First-principles data

HSE06 on r2SCAN+rVV10 geometries predicts that 2H-WS2 (P63/mmc) doped on the S site to Br/(Br + S) = 6.25% (2.3×10²¹ cm⁻³) (layered crystal in bulk form, neutral dopant superlattice, r2SCAN+rVV10 cell parameters of the undoped host, SOC excluded) (remark: not checked against measurements) has an E_F relative to the CB edge (undoped host, rigid bands, equal number of added electrons) of 0.273 eV and a density of states at E_F with the host bands unperturbed and E_F shifted to give the same electron concentration of 1.5e+22 per eV per cm³.
HSE06-D3//r2SCAN+rVV10 predicts that SiH2Cl2 on the GaN(0001) surface with 3/4 ML OH and 1/4 ML H2O on the top Ga atoms (coverage 0.95 per nm², reacted: split into SiOH3Cl (with OH from the surface, unbound) and Cl (on Ga), 1 Si-Cl bond opened) (remark: not checked against measurements; the slab has an unscreened polarization field; the surface is metastable, as it has a lower form; other products may be lower) has an adsorption energy with surface reaction, referenced to the gas-phase molecule (exothermic negative) of -1.22 eV.
r2SCAN gives a free-standing 1.79 nm thick (100) film of NiSi2 (Fm-3m) (13 atomic layers, both faces Si-terminated) a geometry-optimised interlayer separation (layers 1 and 2 from the top) of 1.504 Å, a geometry-optimised interlayer separation (layers 2 and 3 from the top) of 1.249 Å and a geometry-optimised interlayer separation (layers 3 and 4 from the top) of 1.360 Å.
r2SCAN+rVV10 predicts that one Ar atom in amorphous SiO2 of low density (at one cell's lowest site, centred 3.52 Å from the nearest atom of the undisturbed glass, closest contact Ar to O 3.52 Å) (remark: not checked against measurements; the glass is a bond-switching model) has an insertion energy (from the gas phase, negative when bound) of -0.23 eV and a ZPE term in the dissolution energy of 0.01 eV.
DD-PBE0 on HSE06 geometries gives interstitial Ti in β-Si3N4 (P63/m) (charge +2, spin 1, about S6 symmetry, nucleus: Si with 4 N at 1.70 to 1.77 Å, 2.84 Å from the atom with the most spin, mean of 6 alike) a N↑ − N↓ in the atom's Voronoi cell of 0.012 electrons.
r2SCAN predicts that hcp Ru(0001) with an ordered adlayer of one O atom per primitive surface cell (primitive in-plane cell) (remark: the layer's order was imposed) has a mean Ru–O bond distance across the interface between added atoms and substrate of 1.96 Å.
rev-vdW-DF2 gives cyclo[CH2CH2CH2CH2CH2CH2CHCH]* → cyclo[CH2CH2CH2CHCH2CH2CHCH]* + H* on Si-terminated IrSi(011) (b < a < c) (remark: this method missed its lab check) a forward barrier E_a,fwd, referenced to the adsorbed reactant of 1.85 eV and an E_TS relative to the gas-phase reactant of 0.43 eV.
PBEsol on r2SCAN geometries gives an interstitial Na atom in hydrogenated amorphous carbon (a-C:H) containing 36 at.% H (in the 0 charge state, mean over the most stable site of each cell) (remark: not checked against measurements; the glass is a bond-switching model; charge or spin leaves the guest in some cells) a formation energy with μ_Na = E(bulk Na) of 0.54 eV and a solution energy relative to a free sodium atom of -0.61 eV.
LAK on r2SCAN geometries gives an In atom (bonded to 6 O; 2.75 Å from the defect) at interstitial H (charge +1; as a hydroxyl; nearest metals Ga at 2.4 Å, Ga at 2.6 Å, In at 2.7 Å, Ga at 2.9 Å and Ga at 3.6 Å) in a-In-Ga-O (cation ratio In:Ga = 1:5) (remark: such values missed their lab check, which had only other elements; a learned potential made the glass; the sign means little, as η is near 1) a ¹¹⁵In quadrupolar coupling constant C_Q of -209 MHz.
LAK on r2SCAN geometries predicts that an O atom (bonded to 1 In, 2 Ga and 1 Zn; 2.76 Å from the defect) at an O vacancy holding one H (charge -1; as H on metal; the missing O was bonded to 2 In and 1 Ga; nearest metals In at 1.9 Å, Ga at 2.1 Å, In at 2.3 Å, Zn at 2.7 Å and Zn at 3.2 Å) in amorphous In-Ga-Zn-O (In:Ga:Zn = 2:1:1) (remark: such values missed their lab check; a learned potential made the glass; it may ionize in a larger cell; metals trap two of the electrons, and in HSE06 such forms are almost never as stable as charge +1) has a NQCC C_Q for ¹⁷O of -2.66 MHz.
transition-state theory on ωB97M-V//PBE0-D3(BJ) predicts that the gas-phase reaction Ge(NEtMe)4 → Ge(NHMe)(NEtMe)3 + C2H4 (remark: not checked against measurements) has a lg(k∞/s⁻¹) at T = 200 °C of -16.8, a lg(k∞/s⁻¹) at T = 300 °C of -11.4 and a lg(k∞/s⁻¹) at T = 400 °C of -7.6.
PBEsol ΔSCF on r2SCAN+rVV10 geometries predicts that a Cl atom (in Cl3Hf; bonded to Hf; accepting an H bond from O) of the adsorbed product of the step O-H* + HfCl4 → O-HfCl3* + HCl on hydroxylated β-Ga2O3(010), with 5.8 terminal OH and 5.8 bridging OH per nm² (coverage 0.73 per nm²) (remark: its lab check passed, but had no case like this; the product may have lower forms) has a binding energy E_b of the chlorine 2p3/2 level with respect to the vacuum level of the surface without adsorbates (calibrated to one measured line) of 204.13 eV.
LC-ωPBE-D3(BJ)/SMD//B3LYP-D4 with no outer waters and a literature proton hydration energy gives C6H5N3(aq) ⇌ H⁺(aq) + C6H4N3⁻(aq) (ligand, in any protonation state: benzotriazole) (remark: the same calculation in ωB97M-V/SMD missed its lab check; the method's mean absolute error on like measurements is 3.8 log units) a dissociation constant (pKa, 25 °C) of 14.7.
rev-vdW-DF2 predicts that the reaction H2* + I* → HI* + H* on Al-terminated Al3Ti(110) (remark: this method missed its lab check) has an activation barrier from reactants adsorbed at infinite separation of 1.47 eV.
r2SCAN ΔSCF on r2SCAN+rVV10 geometries gives an N atom (bonded to 2 C and Hf, and to Al of the surface; one of 3 alike) of intact adsorbed Hf(NEtMe)4 on bare α-Al2O3(0001) (coverage 0.73 per nm²) (remark: not checked against measurements) a N 1s core-electron binding energy (CEBE) relative to that of N with 2 C and one Hf as bonded neighbors in the free TEMAH molecule of 0.69 eV, an initial-state N 1s binding energy shift with respect to N bound to 2 C and Hf in gaseous TEMAH of 1.36 eV and a ΔBE_final-state(N 1s) relative to N bonded to 2 C and Hf in TEMAHf(g) of -0.67 eV.
ωB97M-V/SMD//B3LYP-D4 with 12 explicit outer waters plus a DLPNO-CCSD(T) correction found without them gives the reaction [Si(C6H5O2)(OH)3](aq) ⇌ [Si(C6H4O2)(OH)3]⁻(aq) + H⁺(aq) (ligand, in any protonation state: catecholate) (remark: the same calculation in ωB97M-V/SMD missed its lab check; the method's mean absolute error on like measurements is 1.9 log units) a dissociation constant (pKa, 25 °C) of 4.5.
PBEsol on r2SCAN+rVV10 geometries gives a shorted capacitor of wurtzite AlN (0001) between Al-ended CoAl(001) electrodes (8 cation planes thick, CsCl-type CoAl strained to fit the film, abrupt single-domain model) (remark: not checked against measurements) an electric field in the film perpendicular to the interfaces (positive in the polarisation direction) of 6.0 MV/cm.
r2SCAN gives an O atom (bonded to 2 In, 1 Ga and 1 Zn; 2.84 Å from the defect) at an O vacancy holding two H (charge +2; as one H on metal and a hydroxyl; the missing O was bonded to 1 In, 1 Ga and 1 Zn; nearest metals Zn at 1.9 Å, In at 2.1 Å, Ga at 2.7 Å, Zn at 3.4 Å and Zn at 3.4 Å) in amorphous InGaZnO4 of low density (5.53 g/cm³) (remark: not checked against measurements; a learned potential made the glass; without the cell's charged background, about 0.2 eV higher per unit of positive charge; with the core hole its sign may differ) an O 1s BE shift (initial state only) vs. mean O BE of the defect-free film of 0.39 eV and an initial-state ΔBE(O 1s) vs. the same atom without the defect of 0.11 eV.
ωB97M-V//PBE0-D3(BJ) predicts that the gas-phase reaction SiH3(NsBu2) → SiH2(NsBu2) + H has a bond dissociation energy at 298 K (as an enthalpy) of 374.4 kJ/mol, a Gibbs free energy change of the reaction at 298 K and 1 bar of 340 kJ/mol, a Gibbs free energy change of the reaction at 500 K and 1 bar of 316 kJ/mol and a Gibbs free energy change of the reaction at 700 K and 1 bar of 290 kJ/mol.
PBEsol on r2SCAN+rVV10 geometries predicts that an orthorhombic (Pca2_1) Hf0.5Zr0.5O2(001) ferroelectric capacitor with Mo(110) electrodes at zero bias (8 cation planes thick, ordered alloy, bcc Mo strained to fit the film, abrupt single-domain model, polarization counted from cubic fluorite, with 1 O added for each outermost cation at its top interface, at the bottom electrode) (remark: the same calculation in r2SCAN+rVV10 missed its lab check; includes any change in the interface's bonding) has an n-type SBH difference between polarization states (away from minus toward the electrode) of 0.17 eV.
optB88-vdW//rev-vdW-DF2 gives CH3CH2CH2CH3* on Al-terminated θ-CuAl2(001) (remark: the same calculation in rev-vdW-DF2 missed its lab check on binding energies) a ΔG_ads (harmonic approximation, 200 °C, 10 Pa) of 0.67 eV, a ΔG_ads (harmonic approximation, 300 °C, 10 Pa) of 0.89 eV and a ΔG_ads (harmonic approximation, 400 °C, 10 Pa) of 1.11 eV.
r2SCAN+rVV10 gives tetragonal (P42/nmc) Hf0.5Zr0.5O2 co-doped with Y on 6.25% and Ce on 3.12% of the cation sites, with compensating vacancies on 1.56% of the O sites (fully relaxed, single Zr15Hf14Y2CeO63 SQS) a minimum pseudocubic lattice parameter of 5.096 Å, a median of the three pseudocubic lattice parameters of 5.112 Å and a longest edge of the pseudocubic cell of 5.171 Å.
scalar-relativistic MP2 predicts that the isolated neutral Ni–Pt diatomic system (lowest-lying state found, classical elastic scattering, repulsive part of the interaction, vs. relative kinetic energy) (remark: not checked against measurements; less sure, as one determinant describes the pair poorly; far from CCSD(T), as second order isn't enough) has a momentum-transfer cross section at 100 eV of 4.20 Å².
rev-vdW-DF2 predicts that AlMe2Cl adsorbed on bare CoSi2(111), ending in a Si-Co-Si trilayer (coverage 0.91 per nm², reacted: split into AlCH3Cl (on Co and Si) and CH3 (on Si), 1 Al-C bond opened) (remark: not checked against measurements; counts from the monomer, though the vapour can be largely dimers; other products may be lower) has an adsorption energy with surface reaction, referenced to the gas-phase molecule (exothermic negative) of -1.99 eV.